Calculated properties

Calculations on vanadium incorporated on the Mo sublattice (site 2 of 2) in NaMoO2 in #2 (1/8 substitution) with PET-OMAD-S (machine-learned potential) yield a substitution energy of -1.4 eV.